Cd2Zn3S2Te3 (space group R3m) by PET-OMat-S+D3(BJ) (machine-learned potential) (remark: without LO-TO splitting) → top optical phonon 311 cm-1
C4H10F4GeS2 (space group P21/c), at 1.5 GPa by SevenNet-0+D3(BJ) (machine-learned potential) (remark: without LO-TO splitting) → top optical phonon 3112 cm-1
Fe2CrCSn (space group P4/mmm) by DFT-r2SCAN (remark: doubtful; without LO-TO splitting) → top optical phonon 585 cm-1
Ca2MgAg4In3 (space group P-4m2) by DFT-PBEsol (remark: without LO-TO splitting) → top optical phonon 232 cm-1
HfTiMo2Si8 (space group P2) by SevenNet-0 (machine-learned potential) (remark: without LO-TO splitting) → top optical phonon 340 cm-1
Sn6Ge3Si5 (space group R3m) by PET-OMAD-S (machine-learned potential) (remark: without LO-TO splitting) → top optical phonon 368 cm-1
C6H16ClN (space group P31c), at 1.5 GPa by r2SCAN+D3(BJ) (remark: without LO-TO splitting) → top optical phonon 3154 cm-1
Sn3S2Se4 (space group P3m1) by PET-MAD-S 1.6+D3(BJ) (machine-learned potential) (remark: without LO-TO splitting) → top optical phonon 328 cm-1